- α-cristobalite SiO2(101) surface with 4.9 single silanol groups/nm², reaction O-SiHMe(OEt)* + H2O → O-SiHMe(OH)* + EtOH (co-reactant's ligand exchange; following O-H* + SiHMe(OEt)2 → O-SiHMe(OEt)* + EtOH; the grafted Si is bonded to one O of the surface), calculated in a cell of 1.63 square nanometers: transition-state theory on HSE06-D3(BJ)//r2SCAN+rVV10 with a ωB97M-V cluster correction (remark: r2SCAN+rVV10 missed its lab check on barriers; a higher saddle may lie on the way) log_10 r for barrier crossing from the gas phase (r in s⁻¹ per unoccupied site, p = 1 Torr, T = 100 °C) -7.9, log_10 r for barrier crossing from the gas phase (r in s⁻¹ per unoccupied site, p = 1 Torr, T = 200 °C) -6.2, log_10 r for barrier crossing from the gas phase (r in s⁻¹ per unoccupied site, p = 1 Torr, T = 300 °C) -5.1, log_10 r for barrier crossing from the gas phase (r in s⁻¹ per unoccupied site, p = 1 Torr, T = 400 °C) -4.3, log_10 k(100 °C) for barrier crossing by the adsorbed reactant (k in s⁻¹) -6.0, log_10 k(200 °C) for barrier crossing by the adsorbed reactant (k in s⁻¹) -2.3
- germanium (100) surface in the 2×1 reconstruction with one fluorine atom at each end of every dimer, etch step (*Ge)2(*GeF)GeF + MeOH(g) → (*Ge)2(*GeF)Ge(OCH3) + HF(g) (MeOH replacing F), computational cell spanning 1.28 nm² in the surface plane: transition-state theory on HSE06-D3(BJ)//r2SCAN+rVV10 (remark: r2SCAN+rVV10 missed its lab check on barriers; the products lie above the transition state) common logarithm of the rate in s⁻¹ per empty site for crossing the barrier from the gas at 1 Torr and 25 °C 3.8, common logarithm of the rate in s⁻¹ per empty site for crossing the barrier from the gas at 1 Torr and 250 °C 2.7, common logarithm of the rate in s⁻¹ per empty site for crossing the barrier from the gas at 1 Torr and 600 °C 2.3, log10 of the forward rate constant (s⁻¹) at 25 °C, starting from the adsorbed reactant 5.0, log10 of the forward rate constant (s⁻¹) at 250 °C, starting from the adsorbed reactant 8.0, log10 of the forward rate constant (s⁻¹) at 600 °C, starting from the adsorbed reactant 9.6
- otherwise H-covered Si(110), reaction SiH3Cl(g) → SiH2Cl* + H* (dissociative adsorption) at two top atoms that face each other across a trough (bare Si and bare Si), 1.25 nm² cell: transition-state theory on HSE06-D3(BJ)//r2SCAN+rVV10 (remark: r2SCAN+rVV10 missed its lab check on barriers) lg(r/s⁻¹) per free surface site, gas → TS, 1 Torr, 400 °C 4.0, lg(r/s⁻¹) per free surface site, gas → TS, 1 Torr, 600 °C 3.7, lg(r/s⁻¹) per free surface site, gas → TS, 1 Torr, 800 °C 3.6, lg(r/s⁻¹) per free surface site, gas → TS, 1 Torr, 1000 °C 3.5, base-10 logarithm of the rate constant (s⁻¹) at 400 °C, with the adsorbed state as the initial state 11.2, base-10 logarithm of the rate constant (s⁻¹) at 600 °C, with the adsorbed state as the initial state 11.4